## O₇Sb₂Sr₂ weberite, (001) slab, top layer half a plane of O, then half a plane of Sr₂Sb₂, half a plane of O and O, from the bulk band edges
HSE06 results
conduction band minimum below the vacuum level: 3.90 eV

## CHKN₂ (space group P2₁2₁2₁), (011) slab, top layer H, then NH
r2SCAN+rVV10 results
surface energy per unit area: 0.30 J m⁻²

## O₉P₂VZn₂ (space group I4cm), (100) slab, top layer half a plane of VO, then O
r2SCAN+U results
calculated band gap at the surface: 2.73 eV

## AsTeTi (space group Immm), (001) slab, top layer Te, then Ti
r²SCAN results
work function φ: 5.05 eV

## BaRh₂Si₉ (space group C2/c), (021) slab, top layer Ba (out of BaRh), then Si, Rh (out of BaRh) and Si, from the bulk band edges
HSE06 results
ionization potential: 3.15 eV

## GeS (space group P2₁/m), Al_Ge
r2SCAN+rVV10 with HSE06 band edges results
remark: The perfect crystal gains by a distortion that a defect or a carrier set off in another calculation, so it is probably unstable at 0 K, and these numbers are for the undistorted form
E(0/+) - E_VBM: 0.11 eV
E_CBM - E(0/+): 0.36 eV
E(-/0) - E_VBM: 0.17 eV
E_CBM - E(-/0): 0.29 eV

## chalcopyrite As₂GeMg, Va_Ge
r2SCAN with HSE06 band edges results
remark: further charges may be stable
emission linewidth at 300 K for hole capture by the -2 charge state: 0.41 eV

## BaSb2F8 (space group C2/m), (11-1) surface, ending in F over 2 F
r2SCAN+rVV10 results
surface energy per unit area: 0.25 J m⁻²

## As₃La₄ (space group R3̄m)
r2SCAN+rVV10 results
V/N: 32.3 Å³/atom

## BaO₃Sr₂ (space group Immm), Li_Sr
r2SCAN with HSE06 band edges results
remark: further charges may be stable
PL FWHM (300 K, electron capture, initial charge 0): 0.52 eV

## B₂Eu₂GeO₈ (space group Pbcn), (001) slab, top layer B, then half a plane of Ge, 2 O and O
r²SCAN results
height of occupied surface states above the valence-band maximum (VBM): 0.13 eV
isotropic part of the surface stress tensor (positive for tension): -1.2 N/m

## F₅K₂Ti (space group Pnma), (010) slab, top layer half a plane of K₂F, then F, from the bulk band edges
r2SCAN+U results
conduction band minimum below the vacuum level: 1.26 eV

## LiO₄Re (space group P1̄), (010) slab, top layer O, then LiReO (out of Li₂ReO₂), half a plane of O and LiO₄, from the bulk band edges
HSE06 results
ionization potential: 9.15 eV

## As₄SiSnZn₂ (space group I4̄), (001) slab, top layer half a plane of As, then ZnSn, from the bulk band edges
HSE06 results
ionization potential: 5.31 eV

## MgO₆Sr₂W (space group I4/m), N_O, site 4e at 0 0 0.26
DD-RSH-CAM results
remark: further charges may be stable
E(2+/3+) - E_VBM: 1.44 eV
E_CBM - E(2+/3+): 4.32 eV
E(-/2+) - E_VBM: 2.54 eV
E_CBM - E(-/2+): 3.21 eV

## FSeY (space group P2₁/m), (101̄) slab, top layer Se (out of YSe), then F, from the bulk band edges
HSE06 results
conduction band minimum below the vacuum level: 3.20 eV

## strontianite (SrCO3) (space group Pnma), interstitial H, in the growth that favours it most
r2SCAN with HSE06 band edges results
formation energy in the +1 charge state with the Fermi level at the valence band maximum: -1.15 eV
formation energy in the -1 charge state with the Fermi level at the valence band maximum: 5.96 eV

## Pt0.5Ni0.5Te2 (space group P-3m1), random alloy
r2SCAN+rVV10 results
⟨d_NN(Pt–Te)⟩: 2.69 angstrom
⟨d_NN(Ni–Te)⟩: 2.60 angstrom

## Ba₆Nb₄O₁₈Sn (space group R3̄m), (0001) slab, top layer Ba, then 3 O, from the bulk band edges
HSE06 results
ionization potential: 5.90 eV

## B19 MoRh, (100) slab, top layer MoRh, then MoRh
r²SCAN results
vertical relaxation of surface molybdenum (negative towards the centre of the slab): -0.14 angstrom
vertical relaxation of surface rhodium (negative towards the centre of the slab): -0.01 angstrom

## alpha-quartz GeO2 (space group P3121), P on Ge's site next to a vacancy of Ge
HSE06 results
remark: P_Ge–v_Ge(-3) may not be converged; P_Ge–v_Ge can rearrange into a lower defect; v_Ge(-4) may not be converged; v_Ge can rearrange into a lower defect
pair binding energy for P_Ge⁺ + Va_Ge⁴⁻ -> (P_Ge–Va_Ge)³⁻ (energy released on pairing): 2.76 eV

## TeO2 (space group Fdd2), Sb on Te's site
r2SCAN with HSE06 band edges results
number of unpaired electrons in the +1 charge state: 0.00
number of unpaired electrons in the 0 charge state: 1
number of unpaired electrons in the -1 charge state: 0.00

## F₆GaK₂Li (space group Fm3̄m), Li_Ga
r2SCAN with HSE06 band edges results
remark: further charges may be stable
E(2-/-) - E_VBM: 4.25 eV
E_CBM - E(2-/-): 4.78 eV

## AgCu₂PSe₄ (space group I4̄2m), Hᵢ
r2SCAN with HSE06 band edges results
E(-/+) - E_VBM: 0.64 eV
E_CBM - E(-/+): 0.61 eV